First-principles data

At the rVV10 level, 1T-PdSe2 (P-3m1) (at 1 GPa) shows a density of states within about 0.2 eV of the Fermi level of 0.437 states/eV per atom and a mean Fermi velocity of 5.390 10⁵ m/s.
At the mBEEF level, FeRuIr6 (Cmmm) (remark: not the ground state; doubtful) shows an energy of mixing from RuIr3 and FeIr3 in the I4/mmm structure of 6.653 meV/atom.
According to PET-OMAD-S (machine-learned potential), A15 IrV<sub>3</sub> (+3.6% biaxial strain in the (111) plane) (remark: without LO-TO splitting) has a top optical phonon of 298 cm-1.
According to HSE06, Cu<sub>4</sub>Pt<sub>2</sub>Ba (I4/mmm, tetragonal) has an elastic constant C33 of 211.5 GPa, an elastic constant C44 of 30.77 GPa, a Poisson's ratio (Hill average) of 0.345, a longitudinal speed of sound in a polycrystal of 3.762 km/s, a transverse speed of sound in a polycrystal of 1.831 km/s and an elastic Debye temperature of 240.0 K.
At the r²SCAN level, HfAuIn (F-43m) (+2% biaxial strain in the (001) plane, other dimensions held) shows a mean distance to the nearest neighbour of 2.818 Å, a shortest distance from Au to its first shell of neighbours of 2.818 Å and a longest distance from Au to its first shell of neighbours of 2.818 Å.
According to HSE06, SnPbSSe (Cm, monoclinic) has a volume of 27.6 Å³/atom.
According to evGW0@r2SCAN, Mg<sub>2</sub>SSe (R-3m, rhombohedral) (-0.5% biaxial strain in the (0001) plane) has a computed smallest direct gap of 4.479 eV.
At the B1WC level, Ba<sub>3</sub>As<sub>2</sub>Sb (P-62m, hexagonal) shows a computed smallest direct gap of 1.175 eV.
At the RPA@r2SCAN level, Ba2SrTe3 (P-3m1) shows an energy of formation of -2.07 eV/atom.
According to r²SCAN, Au<sub>3</sub>La<sub>3</sub>SbP<sub>2</sub>H<sub>3</sub> (R3, rhombohedral) has a volume of 18.9 Å³/atom.
According to HSE06, zirconium monogermanide (ZrGe) (Cmcm, orthorhombic) (+3% biaxial strain in the (001) plane) has a density of states within about 0.2 eV of the Fermi level of 0.285 states/eV per atom, a mean Fermi velocity of 5.084 10⁵ m/s, an energy relative to the unstrained cell of 23.91 meV/atom and a mean in-plane stress, positive in tension of 6.466 GPa.
At the PBEsol level, Pb<sub>5</sub>ZnSe<sub>6</sub> (C2/m, monoclinic) (on the lattice of CdPb5Se6) shows a lowest optical phonon at the zone centre (negative if imaginary) of -65.52 cm⁻¹.
At the r²SCAN level, Pt<sub>6</sub>MoTa (P-6m2, hexagonal) shows a computed band gap of 0.00 eV.
At the MACE-MPA-0 (machine-learned potential) level, ZnPb<sub>2</sub>MgTe<sub>4</sub> (R3m, rhombohedral) shows an energy of formation of -0.45 eV/atom.
At the HSE06 level, V<sub>2</sub>HfSrO<sub>8</sub> (C2/m, monoclinic) (+1.5% uniaxial strain along [001], other dimensions held) shows a computed smallest direct gap of 4.702 eV.
According to HLE17, MgCd2HgSe4 (I-42m) has a hole mass (harmonic mean over directions) of 0.384 m_e.